Computed values

Calculations on Bi on Al's site in corundum (Al2O3) (net spin 0 μB at charge +2 and 1 μB at charge +1) with HSE06 hybrid DFT (remark: such values missed their lab check) yield an emission linewidth at 0 K for electron capture by the +2 charge state of 0.71 eV and a luminescence band width at 0 K for capture of a hole by the defect with charge +1 of 0.63 eV.

Calculations on substitutional Re on the Ga site (Re_Ga) in CuAu-I ordered InGaAs2 (total spin moment of 1 μB in the +1 charge state and 0 μB in the 0 charge state) with r2SCAN meta-GGA (remark: one charge would lose its carrier to a band; such values missed their lab check) yield a luminescence band width at 0 K for capture of a hole by the defect with charge 0 of 0.09 eV.

Calculations on a C–Ge defect pair (C_Si–Ge_Si) in β-trisilicon tetranitride (total spin moment of 1 μB in the -1 charge state and 0 μB in the -2 charge state) with HISS (remark: such values missed their lab check) yield a luminescence band width at 0 K for capture of a hole by the defect with charge -2 of 0.87 eV.

Calculations on an As–Cl defect pair (As_Si–Cl_C) in 4H-carborundum (in the hh configuration (C on h, Si on h), M = 0 μB (q = +2) and 1 μB (q = +1), metastable structure at q = +2) with DD-r2SCAN (remark: depends on the cell's size; such values missed their lab check) yield a luminescence band width at 0 K for capture of a hole by the defect with charge +1 of 0.49 eV.

Calculations on a Si–vacancy defect pair (Si_Hf–V_O) in hafnium zirconate (HfZrO4) (#7) (at an O site coordinated by 2 Hf and 1 Zr (mean distance 2.11 Å), magnetic moment 0 μB in charge state 0 and 1 μB in charge state -1, metastable configuration in charge state -1) with r2SCAN meta-GGA (remark: it has rearranged away from the named sites; the host also self-traps holes; such values missed their lab check) yield a luminescence band width at 0 K for capture of a hole by the defect with charge -1 of 0.49 eV.

Calculations on a Sn–Li defect pair (Sn_Hf–Li_i) in monoclinic hafnium dioxide (spin magnetic moments of 1 and 0 μB in charge states 0 and -1, respectively, metastable in charge state 0) with HISS (remark: one charge is never the lowest (negative U); the host also self-traps holes; such values missed their lab check) yield a luminescence band width at 0 K for capture of a hole by the defect with charge -1 of 0.60 eV.

With HSE06 hybrid DFT, we obtain for Si on Ga's site next to a vacancy of Ga in wurtzite GaN (P63mc) (net spin 1 μB at charge -1 and 0 μB at charge -2) (remark: such values missed their lab check) an emission linewidth at 0 K for electron capture by the -1 charge state of 0.43 eV and a luminescence band width at 0 K for capture of a hole by the defect with charge -2 of 0.34 eV.

Calculations on a Ti–H defect pair (Ti_Al–H_i) in w-aluminium nitride (spin magnetic moments of 1 and 0 μB in charge states +1 and 0, respectively, metastable in charge state +1) with HISS (remark: one charge is never the lowest (negative U); such values missed their lab check) yield an emission linewidth at 0 K for electron capture by the +1 charge state of 0.82 eV.

With HISS, we obtain for a W–F defect pair (W_In–F_i) in monoclinic indium gallium zinc oxide (InGaZnO4) (#10) (cation-ordered structure, In site coordinated by 6 O, average distance 2.19 Å, total magnetic moment 0 μB for q = +2 and 1 μB for q = +1, metastable configuration for q = +1) (remark: such values missed their lab check) a luminescence band width at 0 K for capture of a hole by the defect with charge +1 of 0.48 eV.

With HISS, we obtain for substitutional Sb on the Y site (Sb_Y) in cubic yttrium(III) oxide (Y site surrounded by 6 O atoms averaging 2.28 Å away, m_tot(q = -2) = 0 μB, m_tot(q = -3) = 1 μB) (remark: it has rearranged away from the named sites; one charge is never the lowest (negative U); one vibration describes it poorly; the host also self-traps holes; such values missed their lab check) a luminescence band width at 0 K for capture of a hole by the defect with charge -3 of 0.44 eV.

Calculations on substitutional Mn on the Si site (Mn_Si) in sinoite (disilicon dinitride oxide) (total spin moment of 4 μB in the -1 charge state and 5 μB in the -2 charge state) with r2SCAN meta-GGA (remark: such values missed their lab check) yield an emission linewidth at 0 K for electron capture by the -1 charge state of 0.57 eV and a luminescence band width at 0 K for capture of a hole by the defect with charge -2 of 0.56 eV.

With r2SCAN meta-GGA, we obtain for substitutional vanadium on the Zr site in monoclinic zirconium oxide (#14) (total spin moment of 1 μB in the 0 charge state and 2 μB in the -1 charge state) (remark: such values missed their lab check) an emission linewidth at 0 K for electron capture by the 0 charge state of 0.58 eV.